Crystal & System & Functional & Remark & Onset of the O K-edge absorption (where the cross-section reaches 0.25 Mb) [eV] & Centroid of the O K-edge absorption (over 528 to 548 eV) [eV] & Peak energy of the O K-edge absorption (1st of 2 peaks) [eV] & Peak energy of the O K-edge absorption (2nd of 2 peaks) [eV] \\
\hline
amorphous InGaZnO4 & O atom (neighbours In at 2.12 Å (which has 4 O), Ga at 2.12 Å (6 O), In at 2.13 Å (6 O), In at 2.42 Å (6 O); 2.21 Å from the defect) at an O vacancy (charge +2; the missing O was bonded to 3 In and 1 Ga; nearest metals In at 2.1 Å, Ga at 2.3 Å, In at 2.5 Å, In at 3.0 Å and Ga at 3.3 Å), 1 eV broadening, energy scale calibrated to ZnO's measured peak & LAK with a full core hole on r²SCAN geometries & such values missed their lab check; a learned potential made the glass; includes a lasting rearrangement of the glass & 531.28 & 538.35 & 534.7 & 546.9 \\